Computed values

rhombohedral In<sub>2</sub>CTe in #160 was studied in PET-OMat-S (machine-learned potential) (remark: without LO-TO splitting), where its highest-frequency Γ mode without LO–TO splitting equals 471 1/cm. Within PBEsol, tetragonal dinickel boride (Ni<sub>2</sub>B) in #140 is found to have a near-Fermi-level density of states (DOS, window half-width ≈ 0.2 eV) of 0.626 states/eV per atom.